Q: What does HISS give for the N_O defect near the interface of SiO<sub>2</sub> with the polar faces of Al<sub>0.25</sub>Ga<sub>0.75</sub>N (1.3 Å on the a-SiO<sub>2</sub> side of interface 1, Al<sub>0.25</sub>Ga<sub>0.75</sub>N(0001) metal face, at a site bonded to 1 Ga + 2 Si) (remark: one site in one model; shallow levels aren't counted)?
A: The stable charge state at the VBM of Al<sub>0.25</sub>Ga<sub>0.75</sub>N is 1 e and the q (E<sub>F</sub> at Al<sub>0.25</sub>Ga<sub>0.75</sub>N CBM) is -1 e.